Calculated properties

Compound  Symmetry  System  Theory  Result
ScGeTaO6  P42nm  -  revPBE0  theoretical VBM–CBM gap 4.82 eV
FeRuP2  #11  -0.5% biaxial strain in the (001) plane  PET-OMat-S (machine-learned potential)  total energy per atom referenced to zero strain 0.701 meV per atom; average in-plane stress (σ_xx + σ_yy)/2 (tensile > 0) -1.809 GPa